Computed values

r2SCAN+rVV10 on rescaled PBEsol geometries gives the open ledge with line direction [112̄] on the (111)-oriented surface of nickel disilicide (fluorite structure, unreconstructed, full Si-Ni-Si trilayer termination, single-layer step on vicinal (375), terrace width 9.5 Å, most stable edge in PBEsol at midpoint chemical potentials, lowest-coordinated edge atom 5-fold Si, 1 excess Si per period relative to bulk and terraces) (remark: this method missed its lab check) a step formation energy per period at chemical potentials midway between the elemental limits of 1266 meV, a step formation energy β per unit length (chemical potentials halfway between the elemental limits) of 192.2 meV/Å, a formation energy per step period at the chemical potential of elemental nickel of 1537 meV and a formation energy per step period at the chemical potential of elemental silicon of 994 meV.